Computed values

amorphous Si71Ge17Al12 oxide
functional: r2SCAN+rVV10
remark: a learned potential made the glass
density: 2.563 g/cm³
Young's modulus: 66.1 GPa
mean coordination of the cations: 4.02
mean bond length: 1.657 Å
formation energy: -2.75 eV/atom